Computed values

- Ba3ZnCdSb4 [Cm, No. 8]: AM05 alloy formation enthalpy from the C2/m parent compounds Ba3Zn2Sb4 and Ba3Cd2Sb4 5.250 meV/atom